Calculated properties

PBEsol on r2SCAN geometries gives Sn on B's site in ZrB2 (P6/mmm) (rich limits set by the pure elements or spontaneous vacancies, ignoring other compounds) (remark: not checked against measurements; may not be converged with the cell's size) a solution energy of Sn under Zr-rich conditions, relative to bulk Sn of 5.18 eV and a solution energy of Sn under B-rich conditions, relative to bulk Sn of 6.80 eV.
PBE0-D3(BJ)/SMD//B3LYP-D4 with 12 explicit outer waters gives the reaction [Pt(C₃H₂O₄)(H₂O)₂](aq) ⇌ [Pt(C₃H₂O₄)(OH)(H₂O)]⁻(aq) + H⁺(aq) (ligand, in any protonation state: malonate) (remark: the same calculation in ωB97M-V/SMD missed its lab check; the method's mean absolute error on like measurements is 2.2 log units) a −log₁₀ K_a (T = 25 °C) of 5.3.
HSE06 ΔSCF on r2SCAN+rVV10 geometries gives a surface Hf atom (bonded to 6 O, and to N of the adsorbate; 1.8 Å below the adsorbate-free surface's top heavy atom; one of 2 alike) beside the adsorbed product of the step O-Hf(NMe2)3* + O → O-Hf(NMe2)2(NMeCH2)* + OH (earlier: Hf(NMe2)4 binds at O-H and loses NMe2 as HNMe2) on hydroxylated monoclinic HfO₂(1̄11) surface (2.3 terminal OH/nm², 2.3 bridging OH/nm²) (coverage = 0.76/nm2) (remark: its lab check passed, but had no case like this; the product may have lower forms; less sure for a transition metal in a compound) a Hf 4f7/2 binding energy shift relative to the substrate peak of -0.03 eV.
PBEsol predicts that polar orthorhombic (Pca21) HfO2 with Eu on 18.8% of the cation sites and compensating vacancies on 4.69% of the O sites (stress-free, one quasi-random Hf26Eu6O61 cell) (remark: not checked against measurements; the polar phase is strongly distorted; a more distorted form of the stress-free polar phase is lower; 4f levels left out) has a calculated band gap (counting any defect levels) of 3.95 eV.
r2SCAN molecular dynamics predicts that a recoiling Te atom in Sb2Te3 (tetradymite structure, bonded to 6 Sb, 140-atom cell at 0 K, at r2SCAN+rVV10's lattice, kicked about 3° off [11-20], 45° from pointing at a bonded neighbour, on a line that passes 0.2 Å from the Te atom 4.3 Å ahead, one trajectory after a recoil of 22.6 eV) has a ΔE_pot at 6.85 fs (relative to the pristine crystal) of 0.34 eV, a ΔE_pot at 10.74 fs (relative to the pristine crystal) of 0.85 eV, a ΔE_pot at 16.67 fs (relative to the pristine crystal) of 2.12 eV, a ΔE_pot at 24.96 fs (relative to the pristine crystal) of 4.67 eV, a ΔE_pot at 36.4 fs (relative to the pristine crystal) of 8.13 eV and a ΔE_pot at 55.67 fs (relative to the pristine crystal) of 10.61 eV.
r2SCAN gives interstitial H near the interface of orthorhombic Hf0.5Zr0.5O2(100) on amorphous Al2O3 (0.2 Å into the orthorhombic Hf0.5Zr0.5O2 from interface 2, bonded to 1 O at charge +1, bonded to 1 Al at charge -1) (remark: one site in one model; a metastable level in HSE06; the H stays a proton, with its electrons on the stack's own atoms; the same calculation in HSE06 missed its lab check) a thermodynamic transition level (+1/0) with respect to the valence band maximum of orthorhombic Hf₀.₅Zr₀.₅O₂ of 4.20 eV.
BEEF-vdW on rev-vdW-DF2 geometries predicts that an ordered monolayer of the amine C6H7N (R-NH2 → RNH2*, R = phenyl) on bare Ta(110) (3.72 molecules per nm², 2 per cell) (remark: not checked against measurements; a ring has leant over, and binds through its carbons) has a reaction energy per molecule relative to the uncoated surface and gas-phase molecules (negative = favorable) of -1.00 eV.
HSE06 gives the complex formed by a lithium atom occupying a gallium lattice site and an oxygen monovacancy (Li_Ga–V_O) in monoclinic Ga₂O₃ (Ga site: 6-fold O coordination, mean distance 2.00 Å, O site: 3-fold Ga coordination, mean distance 1.87 Å, net moment 1 μB (q = -1) and 0 μB (q = -2), metastable geometry for q = -1) (remark: one charge is never the lowest (negative U)) a configuration coordinate displacement ΔQ for the -1/-2 transition of 3.28 amu^½ Å and a largest atom displacement on changing charge state, -1/-2 of 0.24 Å.